First-principles data

Al1 Ba3 Sb3 (#64), temp. 300 K | r2SCAN+rVV10 | percentage ratio of third-order to harmonic forces under classical thermal sampling: 21 | percentage contribution of four-phonon processes to the scattering of heat-carrying phonons: 7 | coherence contribution to lattice thermal conductivity in percent: 11